First-principles data

a-InGaO (In:Ga = 2:1), 12 O atoms (those within 4 Å of the defect) at interstitial H (charge -1; as H on metal; nearest metals In at 1.8 Å, In at 2.0 Å, Ga at 2.4 Å, Ga at 3.3 Å and Ga at 3.6 Å); DFT (r2SCAN) (remark: not checked against measurements; a learned potential made the glass; usually not the lowest form at this charge; without the cell's charged background, about 0.2 eV higher per unit of positive charge); mean initial-state O 1s binding-energy shift (relative to the same atoms without the defect) -0.05 eV